orthorhombic Cs2AgPbBr3Cl3 (Fmm2)
functional: DFT-r2SCAN
remark: doubtful: the cell and its end members may not have kept one structure
ΔE_mix vs. I4/m Cs2AgPbCl6 and I4/m Cs2AgPbBr6: 4.611 meV/atom